With PET-OMAD-S (machine-learned potential), we obtain for a (100) slab of tetraberyllium boride (Be₄B) in P4/nmm (5.0 Å film) a surface energy γ of 2.11 J/m².

With r2SCAN, we obtain for Al₃Ga₂O₈(100) in C2/m (13.5 Å film) a surface energy γ of 1.19 J/m².

Calculations on double perovskite MnNiO₆Sc₂(010) (8.0 Å film) with r2SCAN+rVV10 (remark: not the ground state; doubtful: it includes the strain energy of another functional's geometry) yield a surface energy γ of 1.99 J/m².

With LDA, we obtain for the (001) surface of Ti2Ge in I4/mmm (21.4 Å film) (remark: doubtful: it includes the strain energy of another functional's geometry) a surface energy γ of 1.74 J/m².

Calculations on AlBaGa(112̄0) in P6̄m2 (8.9 Å film) with PBEsol yield a surface energy γ of 0.90 J/m².

With PBEsol, we obtain for Ag₂Cu₄Pt(112̄0) in R3m (5.4 Å film) a surface energy γ of 1.63 J/m².

With PBEsol, we obtain for the (110) surface of LaPtGe3 in P2/m (12.0 Å film) (remark: doubtful: the cells may differ in a second way, such as a distortion that only some of them made, so their differences needn't come from the stated change) a surface energy γ of 0.98 J/m².

With HSE06, we obtain for Ru₅ScZr₄(110) in P4/mmm (6.8 Å film) (remark: doubtful: it includes the strain energy of another functional's geometry) a surface energy γ of 2.58 J/m².

Calculations on a (100) slab of cobalt phosphosulphide (CoPS) in P2₁/c (10.7 Å film) with r2SCAN+rVV10 yield a surface energy γ of 1.03 J/m².

Calculations on BY(100) in Cmcm (3.5 Å film) with LDA (remark: doubtful: it includes the strain energy of another functional's geometry) yield a surface energy γ of 1.75 J/m².

Calculations on Al₃Cu₂Sr₄(010) in C2/m (4.0 Å film) with PET-OMat-S (machine-learned potential) yield a surface energy γ of 0.60 J/m².

Calculations on Cd₃SSeTe(101̄0) in P6₃mc (11.3 Å film) with r2SCAN yield a surface energy γ of 0.25 J/m².

With PBEsol, we obtain for Mn₃N(112̄0) in P6̄m2 (3.8 Å film) (remark: doubtful) a surface energy γ of 3.44 J/m².

With HSE06, we obtain for Co₆Si₆Ta(101̄1) in P6/mmm (7.3 Å film) (remark: doubtful: it includes the strain energy of another functional's geometry) a surface energy γ of 2.44 J/m².

With HSE06, we obtain for AgHg₂InS₄(010) in Cm (8.2 Å film) (remark: doubtful: it includes the strain energy of another functional's geometry) a surface energy γ of 0.23 J/m².

With r2SCAN, we obtain for AsGa₂Ti₆(101̄0) in P6̄2m (18.1 Å film) a surface energy γ of 2.29 J/m².